Task: estimate the r²SCAN result for S_Ru in Ru (P63/mmc, no. 194) (96-site supercell).
Answer: intermediate eigenvalue of the elastic dipole tensor 1.9 eV and largest eigenvalue of the elastic dipole tensor 5.2 eV

Task: estimate the r²SCAN result for a single N atom in the nickel vacancy (V_Ni), shifted away from the vacancy centre, in NiSi (Pnma, no. 62) (MnP type structure, 96-site supercell).
Answer: intermediate eigenvalue of the elastic dipole tensor -0.2 eV and largest eigenvalue of the elastic dipole tensor 9.9 eV